WSi$_2$ (I4/mmm), free-standing 1.14 nm thick (110) film, 5 atomic layers, with 5.6 F atoms/nm² adsorbed in an ordered layer on the top face, 300 K, current along [1-1-1] by RPBE on rescaled r2SCAN geometries (remark: not checked against measurements; functionals differ widely on its moments) → width-normalized ballistic conductance 7.26 G₀/nm, ballistic conductance normalised to cross-sectional area 0.491 ×10¹⁵ S/m², Sharvin conductance per unit area relative to the bulk value 3.08, conductivity relative to bulk at the same constant relaxation time 1.41, ballistic conductance relative to the clean film along the same crystal direction 1.16
Pd$_2$Al$_3$ (P$\bar{3}$m1), free-standing 1.03 nm thick (0001) film, 10 atomic layers, both faces Al-terminated and cut 1.02 Å above the next Pd layer, 300 K, current along [11-20] by PBEsol on rescaled r2SCAN geometries (remark: not checked against measurements) → width-normalized ballistic conductance 6.98 G₀/nm, ballistic conductance normalised to cross-sectional area 0.525 ×10¹⁵ S/m², Sharvin conductance per unit area relative to the bulk value 0.941, conductivity relative to bulk at the same constant relaxation time 0.985
NbAs (I41md), free-standing 0.69 nm thick (100) film, 4 atomic layers, with 2.4 Cl atoms/nm² adsorbed in an ordered layer on the top face, 300 K, current along [001] by PBEsol on rescaled r2SCAN geometries (remark: not checked against measurements; a slightly lower magnetic state may exist) → ballistic conductance per width G/W at -0.2 eV relative to the Fermi level 0.872 G₀/nm, ballistic conductance per width G/W at -0.1 eV relative to the Fermi level 1.35 G₀/nm, ballistic conductance per width G/W at +0.1 eV relative to the Fermi level 1.77 G₀/nm, ballistic conductance per width G/W at +0.2 eV relative to the Fermi level 1.65 G₀/nm
MoP (P$\bar{6}$m2), free-standing 1.13 nm thick (11-20) film, 7 atomic layers, with 5.6 F atoms/nm² adsorbed in an ordered layer on the top face, 300 K, current along [1-100] by RPBE on rescaled r2SCAN geometries (remark: not checked against measurements; functionals differ widely on its moments) → width-normalized ballistic conductance 3.04 G₀/nm, ballistic conductance normalised to cross-sectional area 0.207 ×10¹⁵ S/m², Sharvin conductance per unit area relative to the bulk value 0.346, conductivity relative to bulk at the same constant relaxation time 0.0895
Pt$_2$Si (I4/mmm), free-standing 1.29 nm thick (001) film, 9 atomic layers, both faces Si-terminated, 300 K, current along [110] by r2SCAN meta-GGA (remark: not checked against measurements) → ballistic conductance per width G/W at -0.2 eV relative to the Fermi level 8.98 G₀/nm, ballistic conductance per width G/W at -0.1 eV relative to the Fermi level 8.53 G₀/nm, ballistic conductance per width G/W at +0.1 eV relative to the Fermi level 6.81 G₀/nm, ballistic conductance per width G/W at +0.2 eV relative to the Fermi level 6.91 G₀/nm
CoSi (P2$_1$3), free-standing 0.62 nm thick (110) film, 12 atomic layers, both faces Si-terminated and cut 0.58 Å above the next Co/Si layer, with 3.7 F atoms/nm² adsorbed in an ordered layer on the top face, 300 K, current along [1-10] by PBEsol on rescaled r2SCAN geometries (remark: not checked against measurements; functionals differ widely on its moments) → ballistic conductance per width G/W at -0.2 eV relative to the Fermi level 1.27 G₀/nm, ballistic conductance per width G/W at -0.1 eV relative to the Fermi level 2.34 G₀/nm, ballistic conductance per width G/W at +0.1 eV relative to the Fermi level 3.46 G₀/nm, ballistic conductance per width G/W at +0.2 eV relative to the Fermi level 3.11 G₀/nm
TaSi$_2$ (P6$_2$22), free-standing 0.78 nm thick (10-10) film, 11 atomic layers, both faces Si-terminated and cut 0.66 Å above the next Si layer, 300 K, current along [0001] by PBEsol + non-self-consistent spin-orbit coupling on rescaled r2SCAN geometries (remark: not checked against measurements) → ballistic conductance per width G/W at -0.2 eV relative to the Fermi level 4.41 G₀/nm, ballistic conductance per width G/W at -0.1 eV relative to the Fermi level 3.75 G₀/nm, ballistic conductance per width G/W at +0.1 eV relative to the Fermi level 3.72 G₀/nm, ballistic conductance per width G/W at +0.2 eV relative to the Fermi level 3.18 G₀/nm
Al$_2$Sc (Fd$\bar{3}$m), free-standing 0.5 nm thick (100) film, 5 atomic layers, both faces Al-terminated, 300 K, current along the more conductive in-plane <110> axis by RPBE on rescaled r2SCAN geometries (remark: not checked against measurements) → ballistic conductance per width G/W at -0.2 eV relative to the Fermi level 3.80 G₀/nm, ballistic conductance per width G/W at -0.1 eV relative to the Fermi level 3.68 G₀/nm, ballistic conductance per width G/W at +0.1 eV relative to the Fermi level 2.85 G₀/nm, ballistic conductance per width G/W at +0.2 eV relative to the Fermi level 2.78 G₀/nm
Ta$_2$Si (I4/mcm), free-standing 1.03 nm thick (100) film, 10 atomic layers, both faces Si-terminated, 300 K, current along [001] by PBEsol + non-self-consistent spin-orbit coupling on rescaled r2SCAN geometries (remark: not checked against measurements) → width-normalized ballistic conductance 6.28 G₀/nm, ballistic conductance normalised to cross-sectional area 0.475 ×10¹⁵ S/m², Sharvin conductance per unit area relative to the bulk value 1.46, conductivity relative to bulk at the same constant relaxation time 1.52
PdSi (Pnma), free-standing 0.56 nm thick (100) film, 8 atomic layers, both faces Si-terminated and cut 0.97 Å above the next Pd layer, 300 K, current along [010] by PBEsol on rescaled r2SCAN geometries (remark: not checked against measurements) → ballistic conductance per width G/W at -0.2 eV relative to the Fermi level 3.16 G₀/nm, ballistic conductance per width G/W at -0.1 eV relative to the Fermi level 3.00 G₀/nm, ballistic conductance per width G/W at +0.1 eV relative to the Fermi level 3.53 G₀/nm, ballistic conductance per width G/W at +0.2 eV relative to the Fermi level 3.95 G₀/nm